Within TASK, CaRuO4 (space group I4_1, tetragonal) is found to have a maximum local spin moment of 1.134 μ_B.
A (001)-oriented surface of V4SbSe8 (space group F-43m, cubic) (5.1 Å thick) was studied in HISS, where its maximum local spin moment equals 2.012 μ_B.
Within PBEsol+SOC, YMn3Al2Ga2O12 (space group C2/m) (remark: not the ground state) is found to have a maximum local spin moment of 3.641 μ_B and a largest magnitude of the atomic orbital moment μL of 0.022 μ_B.
A Zn substitutional on Al (8-fold site) in MnFe4Al3 (space group P4/mmm, tetragonal) (1/12 substitution) was studied in PBEsol, where its maximum local spin moment equals 1.827 μ_B.
Within r2SCAN, NaMg15C24 (space group Cm, monoclinic) (remark: doubtful: the moment doesn't fit the electron count, so bands are partly filled on this k-mesh) is found to have a maximum local spin moment of 0.049 μ_B.
A Bi substitutional on Cu in delafossite ScCuO2 (space group R-3m, rhombohedral) (1/7 substitution) was studied in Hartree-Fock (remark: doubtful: differences from other cells or methods may come from unequal k-meshes, smearings or other settings), where its maximum local spin moment equals 0.328 μ_B.
Within HSE06, SmSF (space group P4/nmm) is found to have a maximum local spin moment of 4.924 μ_B.
SrFeRuO6 (space group P312, trigonal) was studied in PBEsol+U (remark: doubtful: the cell isn't fully relaxed), where its maximum local spin moment equals 4.044 μ_B and its formation energy referenced to the P-31m phases of SrRu2O6 and SrFe2O6 equals -5.010 meV per atom.
NdY3S6 (space group P2_1/m, monoclinic) was studied in HISS, where its maximum local spin moment equals 2.990 μ_B.
A (100)-oriented surface of BaCoO3 (space group Cmcm, orthorhombic) (11.4 Å thick) was studied in HSE06, where its maximum local spin moment equals 2.181 μ_B.
MgV2O5 (space group Cmcm, orthorhombic) was studied in r2SCAN, where its maximum local spin moment equals 1.019 μ_B.
Ba2UCu2Se5 (space group C2/m, monoclinic) was studied in TASK, where its maximum local spin moment equals 2.262 μ_B.